Simulation summary

formula  symmetry  method  remark  result
Pd4Cu2S  P4/mmm  r²SCAN  -  magnetic moment per atom 0.00 Bohr magnetons per atom
tetragonal Au₄Be₃  P4/mmm, #123  r²SCAN  -  ΔE vs. competing phases 36 meV per atom; Fermi-level density of states 0.24 per eV per atom
monoclinic TiP₂O₇ (titanium pyrophosphate)  P2₁/c, #14  HSE06  -  calculated VBM–CBM gap 4.78 eV
trigonal Tm₂CdO₂Cl₄  P-3m1, #164  HSE06  4f levels left out  calculated minimum direct band gap 5.52 eV